LAK on r2SCAN geometries predicts that an In atom (bonded to 5 O; 3.45 Å from the defect) at an O vacancy (charge +2; the missing O was bonded to 2 In and 1 Ga; nearest metals Ga at 2.1 Å, In at 2.4 Å, In at 2.4 Å, Zn at 2.9 Å and In at 3.5 Å) in amorphous oxide with a metal composition of In:Ga:Zn = 10:1:1 (remark: such values missed their lab check, which had only other elements; a learned potential made the glass; the sign means little, as η is near 1) has a ¹¹⁵In NQCC (C_Q) of -162 MHz. HISS predicts that interstitial oxygen near the interface between amorphous Al₂O₃ and the underlying amorphous InGaZn₄O₇ (4.3 Å into the amorphous InGaZn4O7 from interface 1, bonded to 1 Ga + 1 In + 2 Zn at charge 0, bonded to 2 Al + 1 In + 1 Zn at charge -2, Fermi level at the VBM of amorphous InGaZn4O7, against O2 molecules) (remark: one site in one model; includes a wider rearrangement of the stack; not converged with the cell's size; its depth differs with its charge; not checked against measurements) has a formation energy, charge state -2 of 5.05 eV. RPBE on rescaled r2SCAN geometries predicts that one I atom captured by the N monovacancy in Ti₂N (P4₂/mnm) (I surrounded by 8 Ti and 3 N, Ti shifted off lattice sites, counting vacancy formation, I delivered from HI with H₂ evolved, removed N relative to pure N) (remark: not checked against measurements) has a solution energy without ZPE correction of 9.55 eV and a ZPE-corrected solution energy (ZPE from r2SCAN) of 9.58 eV. LAK on r2SCAN geometries gives a Zn atom (bonded to 4 O; 3.91 Å from the defect) at interstitial H (charge +1; as a hydroxyl; nearest metals Zn at 2.3 Å, Zn at 2.4 Å, In at 2.7 Å, Zn at 2.9 Å and Zn at 3.2 Å) in amorphous In-Zn oxide (In:Zn = 1:3) (remark: such values missed their lab check; a learned potential made the glass; includes a lasting rearrangement of the glass) a ⁶⁷Zn C_Q of 17.3 MHz. rev-vdW-DF2 gives the band of the Hf-Cl stretch of Cl bonded to Hf (the lower in wavenumber of 2 such; one mode per cell) at the reacting site after the step O-HfCl3* + H2O → O-HfCl2(OH)* + HCl (earlier: HfCl4 binds at O-H and loses Cl as HCl) on amorphous HfO₂ with a surface OH density of 6.7 nm⁻² (in-plane cell area of 1.2 nm²) (remark: such values missed their lab check in r2SCAN+rVV10; one small patch, and a learned potential made the glass; the product may have lower forms; less sure, as it couples to atoms that were held) a vibrational frequency in the harmonic approximation of 304 1/cm. harmonic transition-state theory on r2SCAN+rVV10//rev-vdW-DF2 gives the reaction Co(tmeda)Cl2* → CoCl2* + tmeda* on Co/Si-terminated CoSi(100) precovered with 14.1 Si per nm² (1.56 nm² cell, tmeda: tetramethylethylenediamine) (remark: the same calculation in rev-vdW-DF2 missed its lab check on clean surfaces' barriers; the surface itself rearranges; a lower path, on which other bonds change too, may exist; only an estimate, as no saddle converged; the slab's lower magnetic state isn't used; may be too fast, as any rise to the separated fragments isn't counted; further bonds break past the saddle) a log10 of the reactive uptake coefficient per gas-surface collision at T = 300 °C of -3.7. optB86b-vdW gives a bilayer of GaSe-type GaInS2 (S-In-Ga-S from the bottom) on ZrS2 sliding from AbC AbbA to AbC BccB stacking (sites lettered from the bottom, anions in capitals, strained to a common lattice) (remark: not checked against measurements; this method probably binds layers somewhat too strongly) an interlayer binding energy (in AbC AbbA stacking) of 20.64 meV/Å², an interlayer sliding barrier for sliding away from AbC AbbA stacking of 20.87 meV per unit cell, an areal sliding barrier from AbC AbbA stacking of 1.771 meV/Å^2 and an energy barrier to sliding out of AbC BccB stacking of 7.38 meV per unit cell. RPBE at r2SCAN's lattice predicts that the V(Zr)-Cl(O) complex in baddeleyite (ZrO₂) (charge -1, at a 3-fold site of O, C1 symmetry, atom: the defect's Cl, with 1 O and 2 Zr as neighbours) has a largest wavenumber from the one-atom partial Hessian (rest of the lattice frozen) of 412 1/cm.